{"formula": "Ga2AlAs3", "sg": "Cmc21", "case": "Cmc21 order with 44% unlike pairs", "xc": "DFT-PBEsol", "ΔE relative to the Cmc21 ordered structure (33% unlike pairs) [meV atom⁻¹]": 0.617}